Simulation summary

ScAlO3 [R3c] ((0001)-plane biaxial strain: +1.6%, cell clamped out of plane) was studied in rigid-ion Morse (force field), where its strain energy per atom equals 8.836 meV per atom and its half-trace of the in-plane stress tensor (compression negative) equals 8.459 GPa. Within LDA, Sc2Ge2Se5 [P-3m1] is found to have a harmonic mean of the directional hole effective masses of 0.660 m_0. alpha-Zr [P63/mmc] was studied in r2SCAN, where its lowest Γ-point phonon frequency excluding acoustic modes (imaginary reported as negative) equals 89.20 cm^-1. Within PET-OMat-S (machine-learned potential), CoNiAl3 [R3m] is found to have a K0 of 109 GPa. Within PET-OMat-S (machine-learned potential), Fe2Co3MnNi2 [Pmmm] (remark: without LO-TO splitting) is found to have a highest Γ-point phonon frequency of 285 cm^-1. CdCuSn2O6 [R3] was studied in PBEsol, where its volume per atom equals 12.1 A^3/atom. Within LAK, siderite (FeCO3) [R-3c] ((0001) plane strained biaxially by +1.6%) is found to have an electronic DOS in a window of about ±0.2 eV centered on the Fermi energy of 0.780 states/eV per atom, a spin polarization near the Fermi level of -100 % and a largest on-site spin moment of 3.694 μ_B. Measurements on unstrained FeCO3 (calcite type, R-3c) find an ordered moment of 5 μB (for Fe, neutron diffraction). Si3GeO8 [C2] was studied in optB88-vdW, where its harmonic mean of the directional hole effective masses equals 2.268 m_0.